## SrPbSeS in P4/mmm
r2SCAN+rVV10 results
total magnetic moment per atom: 0.0 μB/atom

## TaC in I41md
r²SCAN results
calculated density: 13.98 g/cm³
cohesive energy Ec: 8.07 eV atom⁻¹
DOS at the Fermi level: 0.328 per eV per atom
observed: TaC (Fm-3m): density 14.1 g/cm³; TaC (NaCl-type, Fm-3m): cohesive energy 8.485 eV per atom

## Tl2CdTe2 in Ibam
r2SCANh results
computed Eg^dir: 1.81 eV
computed electronic band gap Eg with SOC included: 1.48 eV
calculated density: 7.10 g/cm³
decomposition energy ΔEd (compound minus competing phases): 35 meV atom⁻¹

## hafnium carbodiimide in Pbcn
HSE06 results
computed VBM–CBM gap: 4.1 eV

## FeRuSi2 in P21
HSE06 results
computed Eg^dir: 0.57 eV

## FeOsAs4 in P2/m
HSE06 results
computed Eg^dir: 1.65 eV

## CsRbCdSiSe4 in Pca21
r2SCAN+rVV10 results
G-modulus: 11 GPa
Young's modulus: 28 GPa

## KSmO2 in I41/amd
r2SCAN+rVV10 results
average volume per atom: 16 Å³/atom

## MgSc7N8 in Fm-3m
r²SCAN results
total magnetic moment per atom: 0.0 μB/atom

## PbSe4 in P212121
r2SCAN+rVV10 results
average volume per atom: 28 Å³/atom

## SrBe2Si2O7 in Pmn21
HSE06 results
computed VBM–CBM gap: 7.4 eV

## Rb2Sn2O3 in Pnma, (100) surface
r²SCAN results
IP: 3.8 eV